Computed values

compound	symmetry	system	method	remark	result
LiMnF4	P21/c	(010) surface, 7.0 Å film	DFT (r2SCAN)	-	magnetic moment 0.67 μB per atom
trigonal In₄P₃As	P3m1	-	r2SCAN0	-	calculated widest gap near the Fermi level 1.949 eV; calculated gap between filled and empty levels 1.949 eV
Ba3Er2O5Cl2	I4/mmm	-	SCAN+rVV10	-	largest spin moment on one atom 3.013 μB
BaFeS2O8	P-3	neutral O vacancy (4-fold site), 36-atom cell	hybrid DFT (HSE06)	doubtful	calculated widest gap near the Fermi level 4.087 eV